MACE-MPA-0+D3(BJ) (machine-learned potential) predicts that Ga substituting for Zn in HgZnSTe (Pmm2) (1 in 8) has an energy of substitution of 0.47 eV.

DFT-PBE predicts that substitutional Ge on the As site (Ge_As) in Al2PAs (R3m, rhombohedral) (1 in 7) has an energy of substitution of 2.00 eV.

DFT-r2SCAN gives substitutional Ga on the Ge site (Ga_Ge) in α-germanium telluride (1 in 16) (remark: doubtful: it includes the strain energy of another functional's geometry) an energy of substitution of -0.23 eV.

PET-MAD-S 1.6 (machine-learned potential) predicts that Ti substituting for Nb in YNbSe4 (P2/m) (1 in 4) (remark: doubtful: it includes the strain energy of another functional's geometry) has an energy of substitution of -0.73 eV.

PET-OMAD-S (machine-learned potential) gives substitutional Pb on the Bi site (Pb_Bi) in K2AgBiSb2 (P-4m2, tetragonal) (1 in 4) an energy of substitution of -0.13 eV.

MACE-MPA-0 (machine-learned potential) predicts that substitutional Nb on the Ta site (Nb_Ta) (site 1 of 2) in TaSiC2 (P3m1, trigonal) (1 in 8) has an energy of substitution of 0.08 eV.

DFT-PBEsol predicts that substitutional W on the Nb site (W_Nb) in TiNbCN (P4/mmm, tetragonal) (1 in 8) has an energy of substitution of 1.49 eV.

DFT-PBE gives Ge substituting for As in Cu4SbAs (P4mm) (1 in 4) an energy of substitution of 0.10 eV.

DFT-PBE predicts that substitutional Nb on the Ti site (Nb_Ti) in B11 TiAu (P4/nmm, tetragonal) (1 in 16) has an energy of substitution of 0.57 eV.

DFT-PBE gives substitutional W on the Mo site (W_Mo) in TaMoS2Te2 (P-6m2, hexagonal) (1 in 4) (remark: doubtful: it includes the strain energy of another functional's geometry) an energy of substitution of 0.03 eV.

r²SCAN+rVV10 gives substitutional Sb on the Ge site (Sb_Ge) in Mg4SnGe (P4/mmm, tetragonal) (1 in 4) (remark: doubtful: it includes the strain energy of another functional's geometry) an energy of substitution of -0.03 eV.

DFT-PBE predicts that substitutional Sn on the In site (Sn_In) in InF3 (indium fluoride) (R-3c, rhombohedral) (1 in 8) has an energy of substitution of 1.05 eV.

DFT (LDA) predicts that Ta substituting for Zr in HfZrMo4 (F-43m) (1 in 4) (remark: doubtful: it includes the strain energy of another functional's geometry) has an energy of substitution of 0.55 eV.

DFT-PBE predicts that N substituting for O (site 1 of 2) in SrCa2Cu3O6 (P2/m) (1 in 12) has an energy of substitution of 4.39 eV.

PET-OMAD-S (machine-learned potential) gives a Ge substitutional (Ge_Ga) in gallium-I (1 in 32) an energy of substitution of 0.24 eV.

PET-OMAD-S (machine-learned potential) gives I substituting for Te in Hg2STe (R3m) (1 in 7) an energy of substitution of -0.58 eV.

MACE-MPA-0+D3(BJ) (machine-learned potential) gives substitutional Al on the Cd site (Al_Cd) in defect chalcopyrite cadmium gallium selenide (1 in 5) an energy of substitution of -0.61 eV.

DFT-PBEsol predicts that substitutional Ta on the Hf site (Ta_Hf) in HfO2 (hafnium oxide) (P4_2/nmc, tetragonal) (1 in 8) (remark: doubtful: it includes the strain energy of another functional's geometry) has an energy of substitution of 3.63 eV.

DFT-r2SCAN predicts that Sb substituting for Zr in HfTiZr2O8 (C222) (1 in 6) has an energy of substitution of 7.91 eV.

PET-OMat-S (machine-learned potential) predicts that substitutional Se on the S site (Se_S) (site 1 of 2) in Sc2S3 (scandium(III) sulfide) (C2/m, monoclinic) (1 in 18) has an energy of substitution of 0.41 eV.

SevenNet-0 (machine-learned potential) gives Li substituting for Cu in CuAl (P-6m2) (1 in 18) an energy of substitution of -0.18 eV.

DFT-PBEsol predicts that substitutional Cu on the Au site (Cu_Au) in LaAu (Cmcm, orthorhombic) (under -0.5% of biaxial strain in the (001) plane, 1 in 12) has an energy of substitution of 1.40 eV.

DFT-PBE predicts that substitutional P on the Se site (P_Se) (site 2 of 2) in HfSSe (R3m, rhombohedral) (1 in 8) has an energy of substitution of 2.19 eV.

PET-MAD-S 1.6 (machine-learned potential) gives substitutional Ge on the As site (Ge_As) in SrAg4AsSb (R3m, rhombohedral) (1 in 4) an energy of substitution of 0.65 eV.